## GeMgSSe [R3m]
PET-OMat-S (machine-learned potential) results
compression modulus: 55 GPa

## Ta$_3$AlC$_4$ (tantalum aluminum carbide) [Cmmm]
PBE results
compression modulus: 294 GPa

## CuTe [F-43m]
PBE results
compression modulus: 55 GPa

## fcc Au
EAM (force field) results
compression modulus: 167 GPa
experiment: bulk modulus = 169 GPa (298 K)